{"formula": "(111) face of silicon with every top atom singly terminated by hydrogen and a subsequent HF loading of 0.9 nm⁻²", "case": "recoil ejection of H from the surface, T = 0 K, cell area A = 1.15 nm², outward recoil ⊥ surface, H bound to 1 surface Si, height −0.69 Å relative to the topmost atom", "xc": "RPBE on r²SCAN geometries", "remark": "the same calculation in r2SCAN missed its lab check on differences between elements' cohesive energies", "frozen-geometry removal energy E_rem of neutral H [eV]": 3.31}